First-principles data

- PdSSn (space group No. 29): SCAN+rVV10 conduction-band effective mass 0.68 m_0
- BaO6SrZr2 (space group No. 44): r²SCAN+rVV10 conduction-band effective mass 0.66 m_0
- Ge2Sc2Se5 (space group No. 8): DFT (PBEsol) (remark: doubtful) conduction-band effective mass 0.64 m_0
- SbTeBr (space group P3m1), sheet, 2 layers: N12 conduction-band effective mass 0.22 m_0
- C2N2H5Cl (space group No. 36), sheet, 3 monolayers: HISS conduction-band effective mass 2.74 m_0
- AlGaMgSSe2Te (space group No. 1): DFT (PBEsol) conduction-band effective mass 0.22 m_0
- lutetium oxybromide (space group No. 166): r²SCAN+D3(BJ) conduction-band effective mass 1.31 m_0
- LaLu3Al4O12 (space group Im-3m): DFT (PBEsol) conduction-band effective mass 0.47 m_0
- BeHg3S4 (space group No. 215): DFT (PBEsol) conduction-band effective mass 0.08 m_0
- PtTeCl2 (space group P-1), sheet, 1 layer: rVV10 conduction-band effective mass 0.91 m_0
- Br3CsK2 (space group No. 164): r2SCAN meta-GGA conduction-band effective mass 0.39 m_0
- CdCuInS4Zn (space group No. 82): DFT (PBEsol) conduction-band effective mass 0.09 m_0